α-quartz silica, +2.4% biaxial strain in the (0001) plane / PBEsol+D3(BJ) / m_e* 1.81 m₀; vs measured: SiO2 (amorphous): electron mass 0.5 m_e (film, tunnelling effective mass, thermally grown thin oxide, Fowler-Nordheim tunnelling)
Be1 S1 Te1 Zn1 (Cm, #8), -1.6% biaxial strain in the (001) plane / PBEsol / m_e* 0.36 m₀
Cr1 Na1 Se2 (C2/m, #12), at 3 GPa / PBE (remark: not the ground state) / m_e* 0.50 m₀
Cd1 Li2 O4 Si1 (C2/m, #12), -1.2% biaxial strain in the (001) plane / PBE / m_e* 0.43 m₀